DFT results

WAl3 [I4/mmm], (112) surface | r²SCAN | work function φ 4.5 eV
(100) tetragonal Sc4NbGe3 surface [#140] | LDA | work function φ 3.9 eV